Simulation summary

The reaction Si-CH3 + HBr → Si-Br + CH4 of one molecule with one Si-CH3 bond in organosilicate glass (SiCOH) with one methyl group to each Si (modelled as Si22C22O33H66) (at one 1.84 Å bond picked as typical, with the attacked Si bonded to 3 O and 1 C, and the leaving C to 3 H and 1 Si at angles of 109°, 112° and 112° to the bond, at the transition state) was studied in r²SCAN+rVV10 (remark: the glass is a bond-switching model), where its Bader charge on the attacked Si atom equals 3.15 e, its Bader charge on the leaving C atom equals -0.30 e, its QTAIM charge of the molecule's Br atom equals -0.68 e and its Bader charge q(H) of the transferred atom equals -0.07 e.
Within r²SCAN+rVV10, the reaction Si-C + CH3OH → Si-OCH3 + H-C of one molecule with one Si-C bond in Si32C16O48H32 supercell representing OSG (SiCOH) with one CH2 bridge per three oxygen bridges (pre-reactive complex, one typical scissile bond (1.85 Å), attack at Si bearing 2 O and 2 C, leaving-group C attached to 2 H and 2 Si at 109°, 109° and 110° to the scissile bond) (remark: the glass is a bond-switching model) is found to have a Bader charge on the attacked Si atom of 3.02 e, a Bader charge on the leaving C atom of -1.49 e, a QTAIM charge of the molecule's O atom of -1.19 e and a Bader charge q(H) of the transferred atom of 0.63 e.
The reaction Si-H + NH3 → Si-NH2 + H2 of one molecule with one Si-H bond in a-Si:H (10% H, H12Si108 cell) (at one 1.5 Å bond picked as typical, with the attacked Si bonded to H at 1.50, Si at 2.35, Si at 2.36 and Si at 2.36 Å, and the leaving H to 1 Si, before the molecule comes) was studied in r²SCAN+rVV10 (remark: a learned potential made the glass), where its Bader charge on the attacked Si atom equals 0.68 e and its Bader charge on the leaving H atom equals -0.63 e.